Task: estimate the r²SCAN+rVV10 result for AuSCl3 (C2/c).
Answer: Bader volume averaged over Au sites 24.9 Å^3, Bader volume averaged over S sites 25.2 Å^3 and Bader volume averaged over Cl sites 28.4 Å^3

Q: What does r2SCAN meta-GGA give for Hf2AsP (P63/mmc)?
A: The main component V_zz of the EFG tensor at Hf is -7.38 ×10²¹ V/m², the η_Q(Hf) is 0.00, the size of the Hf NMR quadrupolar coupling C_Q is 602 MHz, the Hf NQR frequency ν_NQR (highest line) is 129 MHz, the main component V_zz of the EFG tensor at As is -0.31 ×10²¹ V/m² and the η_Q(As) is 0.00.

Task: estimate the r2SCAN meta-GGA result for CsAsOF4 (P21/c).
Answer: energy separation between the two highest valence bands 0.00 eV

Q: What does r2SCAN meta-GGA give for IrGe4 (Ccce)?
A: The plasma energy is 3.84 eV, the √⟨v_F²⟩ is 6.76 ×10⁵ m/s, the electrical resistivity times electron MFP is 24.2 ×10⁻¹⁶ Ω m², the ħω_p,min is 2.61 eV, the maximum plasma frequency is 4.77 eV and the product of resistivity and electron mean free path along the most favourable axis is 16.4 ×10⁻¹⁶ Ω m².

Task: estimate the r²SCAN+rVV10 shifted to the HSE06 gap result for DyTbNa2Te4 (P2/m) (remark: 4f levels left out).
Answer: calculated offset of the absorption onset above the band gap 1.07 eV, threshold energy for direct absorption of 10 per micrometer 2.90 eV, α_dir(589 nm) 0.00 per μm and ideal PCE at 0.5 μm absorber thickness (direct transitions only) 3.9 %

Task: estimate the r2SCAN meta-GGA result for Au6Ba2Si3 (P-62m).
Answer: plasma energy 3.84 eV, √⟨v_F²⟩ 5.74 ×10⁵ m/s, electrical resistivity times electron MFP 21.0 ×10⁻¹⁶ Ω m², ħω_p,min 3.57 eV, maximum plasma frequency 4.34 eV and product of resistivity and electron mean free path along the most favourable axis 17.5 ×10⁻¹⁶ Ω m²

Q: What does r2SCAN meta-GGA give for VAgAsO6 (C2/c)?
A: The electron effective mass m_n* (density of states) is 2.6 m_e, the conduction-band effective DOS at 300 K is 1.1e+20 cm^-3, the separation between the lowest conduction band and the next one of the same spin is 0.01 eV, the m_h is 2.4 m_e, the hole density-of-states effective mass is 6.9 m_e and the VB effective density of states at 300 K is 4.5e+20 cm^-3.

Q: What does r2SCAN meta-GGA give for NiZrSi (Pnma)?
A: The calculated E_g is 0.00 eV.